lithium silver yttrium bromide (LiAg2YBr6) (space group R-3, rhombohedral)
functional: r2SCAN+rVV10
electron mass (in the ab plane): 0.35 m_e
electron mass (along c): 0.75 m_e

Sc4ZrPt5 (space group P4/mmm)
functional: r²SCAN
nearest neighbours (Sc–Pt): 2.83 Å
nearest neighbours (Zr–Pt): 2.89 Å

silver manganese fluoride (Ag7MnF12) (space group P-1, triclinic)
functional: HSE06
sizes of the largest moments within atomic spheres (Mn): 2.58 μB
sizes of the largest moments within atomic spheres (Ag): 0.25 μB
sizes of the largest moments within atomic spheres (F): 0.10 μB

C8H8CuF6N4Sb (space group P-1, triclinic)
functional: HSE06
calculated least direct gap: 2.95 eV
calculated band gap with spin-orbit coupling: 2.91 eV
calculated least direct gap with spin-orbit coupling: 2.91 eV